Calculations on the Os-Al compound Os2Al3 (space group I4/mmm, #139) (0.2 at.% excess Al) with PBEsol + transition-state theory with r2SCAN vibrations (remark: the same calculation in r2SCAN missed its lab check on diffusion in compounds; uses lower magnetic states in which it wasn't relaxed; a lower path may exist) yield an E_a of Os net-transport diffusivity (not tracer) at 300 °C, ⊥ c of 2.90 eV, a log10 of the mass-transport (not tracer) diffusion coefficient of Os in cm²/s at 100 °C in the basal plane of -45.0, a log10 of the mass-transport (not tracer) diffusion coefficient of Os in cm²/s at 300 °C in the basal plane of -31.3 and a log10 of the mass-transport (not tracer) diffusion coefficient of Os in cm²/s at 400 °C in the basal plane of -27.6.